Compound & Symmetry & Case & Theory & Remark & Surface energy [J/m²] \\
\hline
TiNbCAs(11-20) surface & P-6m2, hexagonal & 4.9 Å film & r2SCAN & doubtful: it includes the strain energy of another functional's geometry & 2.23 \\